## clean amorphous HfO₂, reaction Mo(CO)6 → MoC6O6* (in which its C bonds to the surface's O), 1.19 nm² supercell
HSE06-D3(BJ)//r2SCAN+rVV10 results
remark: r2SCAN+rVV10 missed its lab check on barriers; one patch of a glass that a learned potential made
activation barrier from the adsorbed state: 0.52 eV
saddle-point energy relative to the isolated reactants: -0.70 eV

## clean TiN(100), reaction RuCpEt(CO)2 → Ru(C5H5)Et(CO)* + CO* (RuCpEt(CO)2 = dicarbonyl(cyclopentadienyl)(ethyl)ruthenium) at a full inhibitor layer of bis(dimethylamino)dimethylsilane (bound by SiMe2(NMe2)2 → SiC4H12N* + C2H6N*; 1.1 per nm²), 1.78 nm² supercell
r2SCAN+rVV10 results
remark: not checked against measurements; from a constrained structure, not a true saddle; its electronic state is in doubt
activation barrier from the adsorbed state: 1.22 eV

## amorphous SiO2 with 4.1 OH per nm², reaction O-H* + Cu(hfac)2 → O-Cu(hfac)* + Hhfac (Cu(hfac)2 = bis(hexafluoroacetylacetonato)copper), 2.90 nm² cell
r2SCAN+rVV10 results
remark: this method missed its lab check on barriers; one patch of a glass that a learned potential made; the slab has a lower form
activation barrier from the adsorbed state: 0.98 eV
saddle-point energy relative to the isolated reactants: -0.43 eV